Calculated properties

ZrSiC2 (space group P63mc) was studied in GGA-PBEsol, where its hole conductivity effective mass (directional harmonic mean) equals 0.201 m0, its modulus of rigidity (Hill average) equals 44.34 GPa, its Young's modulus (Voigt–Reuss–Hill average) equals 122.1 GPa, its single-crystal elastic constant C11 equals 275.1 GPa and its single-crystal elastic constant C12 equals 93.66 GPa. Within WC, tetragonal ordered Mg0.2Cd0.8Te (space group No. 119) is found to have a hole conductivity effective mass (directional harmonic mean) of 0.203 m0.